Computed values

(211) Ti2AuBe2 surface (space group P4/mbm)
functional: r2SCAN
surface energy: 2.4 J/m²

(100) Sb3O7F surface (space group Cmmm)
functional: r2SCAN
surface energy: 0.7 J/m²